{"formula": "Sb4SeTe5", "sg": "Cm", "case": "at a pressure of 4 GPa", "xc": "PBE+D3(BJ)", "V/N [Å³/atom]": 27.4}
{"formula": "N2WZr", "sg": "P-6m2", "case": "at a pressure of 4 GPa", "xc": "SCAN", "electronic density of states near the Fermi level (within about 0.2 eV) [states/eV per atom]": 0.170, "mean Fermi velocity ⟨vF⟩ [10⁵ m/s]": 2.868}
{"formula": "BiO3Sc", "sg": "R3c", "xc": "TPSS", "theoretical VBM–CBM gap [eV]": 3.17}
{"formula": "CoCrS2Br2", "case": "sheet", "xc": "optB86b-vdW", "remark": "doubtful", "workfunction [eV]": 5.69}
{"formula": "AlGa4Sb5", "sg": "I-4", "xc": "PW91", "remark": "doubtful: it includes the strain energy of another functional's geometry", "formation energy [eV per atom]": -0.18}
{"formula": "Au2CuSn3", "sg": "Cm", "xc": "PBEsol+D3(BJ)", "remark": "doubtful: it includes the strain energy of another functional's geometry", "formation energy [eV per atom]": -0.15}
{"formula": "HfN3Zr2", "sg": "P-3m1", "xc": "MACE-MPA-0 (machine-learned potential)", "K0 [GPa]": 258}
{"formula": "FeNi", "sg": "Pm-3m", "xc": "DFT-LDA", "remark": "doubtful", "mean Fermi velocity ⟨vF⟩ [10⁵ m/s]": 2.280}
{"formula": "GdRh3B", "sg": "Pm-3m", "case": "-1.2% uniaxial strain along [001]", "xc": "DFT (PBE)", "electronic density of states near the Fermi level (within about 0.2 eV) [states/eV per atom]": 0.680, "spin polarization near EF [%]": 0.79, "maximum spin magnetic moment on a single atom [Bohr magnetons]": 7.042}
{"formula": "P2S3Ti3", "sg": "P-62m", "case": "-1% equibiaxial strain in (0001)", "xc": "PET-MAD-S 1.6 (machine-learned potential)", "strain-induced change in total energy [meV atom⁻¹]": 3.870, "mean in-plane stress σ∥ (positive = tensile) [GPa]": -3.702}
{"formula": "CdSeTeZn", "sg": "Pmm2", "case": "+2% equibiaxial strain in (001)", "xc": "DFT-LDA", "cell length a [Å]": 4.281, "b-axis length [Å]": 4.331, "lattice constant c [Å]": 5.845, "volumetric mass density [g/cm^3]": 5.889, "nearest-neighbor distance averaged over all atoms [Å]": 2.540, "shortest center-to-vertex distance in the Se coordination polyhedron [Å]": 2.478}
{"formula": "PtCoGeSi", "sg": "Pmc21", "case": "-1.5% uniaxial strain along [100]", "xc": "DFT (PBE)", "electronic density of states near the Fermi level (within about 0.2 eV) [states/eV per atom]": 0.277, "strain-induced change in total energy [meV atom⁻¹]": 1.258, "axial stress under uniaxial loading (tensile positive) [GPa]": -1.471}